First-principles data

bare Mo(110), reaction Mo(NtBu)2(NMe2)2 → Mo(NtBu)2(NMe2)* + NMe2* (Mo(NtBu)2(NMe2)2 = bis(tert-butylimido)bis(dimethylamido)molybdenum) at a full inhibitor layer of aniline (bound by aniline → C6H6N* + ½ H2; 2.6 per nm²), less one molecule per cell,, 1.54 nm² cell / r2SCAN+rVV10 (remark: an unconfirmed saddle) / Bader charge of the reacting N atom at the transition state: -1.19 e
titanium disilicide (TiSi₂) in Fddd, no. 70, C54 structure, axes b < a < c, in biaxial tension in (001), equal strains in the plane, free along its normal / DFT-r2SCAN / mean in-plane Cauchy stress at a biaxial strain of 0.8%: 2.66 GPa / mean in-plane Cauchy stress at a biaxial strain of 2%: 6.17 GPa / mean in-plane Cauchy stress at a biaxial strain of 4%: 10.8 GPa / mean in-plane Cauchy stress at a biaxial strain of 6%: 14.2 GPa / mean in-plane Cauchy stress at a biaxial strain of 8%: 16.5 GPa / mean in-plane Cauchy stress at a biaxial strain of 10%: 18.3 GPa
aluminium (Al) in Fm3̄m, no. 225, cleavage fracture on a (111) plane decorated with Y_Al substitutional defects, 3.63 Y atoms/nm² (1 per 4 primitive surface cells), charge-neutral supercell, cleaved between atomic layers 2.30 Å apart / DFT-r2SCAN (remark: not checked against measurements) / relaxed cleavage energy (sum over both faces): 1.609 J m⁻²
clean Ge-terminated Si(001)-(2×1), reaction C (adatom) + Ge (top layer) → C (top layer) + Ge (adatom) (an adatom's exchange into the top layer), periodic surface cell, 2.36 nm² / HSE06-D3(BJ)//r2SCAN+rVV10 (remark: not checked against measurements) / activation barrier: 0.76 eV / reverse barrier height Eb,rev: 2.14 eV
CH₃NC(CH₃)NCH₂ adsorbed on the Rh (111) facet / optB88-vdW//rev-vdW-DF2 (remark: the same calculation in rev-vdW-DF2 missed its lab check on binding energies) / ΔG of adsorption at 200 °C and a pressure of 10 Pa, harmonic adsorbate model: -1.52 eV / ΔG of adsorption at 300 °C and a pressure of 10 Pa, harmonic adsorbate model: -1.22 eV / ΔG of adsorption at 400 °C and a pressure of 10 Pa, harmonic adsorbate model: -0.93 eV
SnS₂/SnS₂ bilayer in AbC CbA registry with the top layer rotated in plane by 180°, P⊥ = 2 GPa, sites bottom → top, anions uppercase / r2SCAN+rVV10 (remark: not checked against measurements) / energy (enthalpy) measured from the AbC AcB registry: 172.70 meV per unit cell / interlayer spacing d (between the facing atomic planes): 3.464 Å
initially bare GaN(101̄0) surface at HF coverage of 4.1 nm⁻², 0.99 nm^2 surface supercell / r2SCAN+rVV10 (remark: from a provisional projection) / mean F-Ga ICOHP for added F bonded to 1 Ga: -6.95 eV / mean F-Ga bond order (ICOBI) for added F bonded to 1 Ga: 0.64
amorphous Ta30Si45N25, melt-quenched / DFT-PBEsol (remark: a learned potential made the glass) / density (ρ): 8.36 g/cc
CHCCCHCHC* → CCHCHC* + CHC* on Ir(211) / harmonic transition-state theory on r2SCAN+rVV10//rev-vdW-DF2 (remark: the same calculation in rev-vdW-DF2 missed its lab check on barriers) / 200 °C forward rate constant, log10(k/s⁻¹): 1.9 / 300 °C forward rate constant, log10(k/s⁻¹): 3.9 / 400 °C forward rate constant, log10(k/s⁻¹): 5.3 / log10(k_rev/s⁻¹) at 300 °C, per site at unit coverages: -1.6
native cobalt oxide, modelled as wurtzite CoO(0001) with 5.7 bridging OH/nm², reaction [C2H3O2]* + Hf(NMe2)4 → NMe2* + [C2H3O2]Hf(NMe2)3* (Hf(NMe2)4 = tetrakis(dimethylamido)hafnium) at a full inhibitor layer of acetic acid (bound by AcOH + OH* → C2H3O2* + H2O; 5.7 per nm²), simulation cell cross-section 1.40 nm² / rev-vdW-DF2//r2SCAN+rVV10 (remark: not checked against measurements; this method nearly closes the oxide's gap) / adsorbed-product state energy with respect to the isolated reactants: 0.25 eV
Langmuir–Hinshelwood step IrH* + H* → Ir* + H₂* on the Al/Ir-terminated (110) face of IrAl / RPBE//rev-vdW-DF2 (remark: no saddle was found on the path; the top lies below the separated reactants or products) / barrier along the proposed path, relative to the separately adsorbed reactants: 0.91 eV
diamond-cubic germanium in Fd3̄m, no. 227, molybdenum substitutional, neutral defect with 2 unpaired electrons, concentration 1 × 10²⁰ cm⁻³, T = 300 K, RTA / PBEsol (partly with r2SCAN force constants) + T-matrix and Boltzmann transport (remark: the same calculation in r2SCAN missed its lab check; leaves out scattering by the defect's spin or reorientation; from a small supercell, whose images affect the defect strongly; the host's gap nearly or wholly closes in this functional) / frequency up to which the spectral thermal conductivity integrates to 50% of κ_lat: 0.95 THz / Λph at 50% cumulative κph: 690 nm
the gas-phase reaction InH2(NEt2) → InH(NEt2) + H / CCSD(T)//PBE0-D3(BJ) (remark: not checked against measurements) / enthalpy of bond dissociation at 298 K: 301.5 kJ mol⁻¹
glassy HfF₄, reaction HfCl* + F* + SiCl4(g) → HfCl2* + SiFCl3(g) at a top Hf atom (originally bonded to 6 F), 1.39 nm^2 surface supercell / ωB97M-V//r2SCAN+rVV10 (remark: not checked against measurements; one site of one small amorphous model) / reaction energy of the ligand uptake step: -0.30 eV
amorphous SiO₂ with 4.1 OH/nm², reaction O-H* + BuCCH → O-(BuCCH·H)* (BuCCH = 1-hexyne), surface cell area 1.45 nm², p = 10 Pa / transition-state theory on r2SCAN+rVV10 (remark: this method missed its lab check on sticking probabilities; one patch of a glass that a learned potential made; the slab has a lower form) / Arrhenius activation energy for reaction from the adsorbed state (250 °C): 1.35 eV / log10 of the attempt frequency for reaction from the adsorbed state in s⁻¹ at 250 °C: 11.5 / log10 of the first-order rate constant for reaction of the adsorbed species, in s⁻¹, at 250 °C: -1.5 / log10(k_rev/s⁻¹) at 250 °C: -7.3 / log10 of the reactive sticking coefficient at 250 °C: -10.6
5-layer stack of GaSe in AbbA BccB AbbA BccB AbbA stacking, atomic planes listed from the bottom, A/B/C for anions and a/b/c for cations / HSE06 on r2SCAN+rVV10 geometries (remark: not checked against measurements) / conduction band minimum at Γ relative to the top vacuum level: -3.617 eV / contribution of layer 1 from the bottom to the conduction band minimum: 13 % / contribution of layer 2 from the bottom to the conduction band minimum: 23 % / contribution of layer 3 from the bottom to the conduction band minimum: 28 % / contribution of layer 4 from the bottom to the conduction band minimum: 23 % / contribution of layer 5 from the bottom to the conduction band minimum: 13 %